DFT results

r²SCAN+rVV10 run on ordered Hf1.5Ti0.5Pd (space group P4mm, #99) finished: ΔE_f = -0.50 eV per atom
RPA@r²SCAN run on RbTlS (space group R3m, #160) finished: ΔE_f = -0.86 eV per atom
SCAN+rVV10 run on BaSrSeTe (space group R3m) finished: ΔE_f = -2.15 eV per atom
vdW-DF-C09 run on IrPtRu2Ni4Si4 (space group I4mm, #107) (remark: doubtful: it includes the strain energy of another functional's geometry) finished: ΔE_f = -0.51 eV per atom
r²SCAN run on AlCl3 (space group R-3c) finished: ΔE_f = -1.64 eV per atom; vs observed: AlCl3 (hexagonal): formation enthalpy = -704.2 kJ/mol (298 K)
HSE run on Ti4In2CO (space group P-3m1, #164) finished: ΔE_f = -1.07 eV per atom
r²SCAN run on Mg2Y3Lu (space group P4/mmm, #123) finished: ΔE_f = -0.06 eV per atom
SCAN run on LaNi5Al2 (space group I4/mmm, #139) (remark: doubtful: it includes the strain energy of another functional's geometry) finished: ΔE_f = -0.41 eV per atom
r²SCAN run on SrGe2 (space group R-3m, #166) finished: ΔE_f = -0.54 eV per atom
PET-OMat-S (machine-learned potential) run on Mg2CdHgZn2Te6 (space group P2) finished: ΔE_f = -0.44 eV per atom
GGA-PBEsol run on NbWGe2Si2 (space group Cmmm) finished: ΔE_f = -0.35 eV per atom
RPA@r²SCAN run on MgRuGa (space group I4mm) (remark: doubtful: it includes the strain energy of another functional's geometry) finished: ΔE_f = -0.23 eV per atom
PBEsol+D3(BJ) run on Ba3Sr3As2PBr3 (space group Cm, #8) finished: ΔE_f = -1.89 eV per atom
AM05 run on HfTi2Au2NiAl3 (space group Amm2) finished: ΔE_f = -0.55 eV per atom
GGA-PBEsol run on ZrWN (space group P31m) finished: ΔE_f = -0.89 eV per atom
GGA-PBEsol run on BeHg2ZnS4 (space group P3m1, #156) finished: ΔE_f = -0.48 eV per atom
r²SCAN run on ScAgSe2 (space group P-421m) finished: ΔE_f = -1.25 eV per atom
HSE run on BaScAgSe3 (space group Cmcm) finished: ΔE_f = -1.63 eV per atom
HSE run on NbNi2Mg (space group P4/mmm) (remark: doubtful: it includes the strain energy of another functional's geometry) finished: ΔE_f = -0.12 eV per atom
HSE run on AgZnVSO3 (space group P1, #1) finished: ΔE_f = -1.49 eV per atom
vdW-DF3-opt1 run on MgAg2Cu (space group I4/mmm) finished: ΔE_f = -0.10 eV per atom
TM run on YSI (space group R-3m) (remark: doubtful: it includes the strain energy of another functional's geometry) finished: ΔE_f = -2.00 eV per atom
DFT-LDA run on Pb6S3Se2Te (space group C2/m, #12) (remark: doubtful: it includes the strain energy of another functional's geometry) finished: ΔE_f = -0.51 eV per atom
rVV10 run on Hf2TiS5Se (space group Cm, #8) finished: ΔE_f = -1.54 eV per atom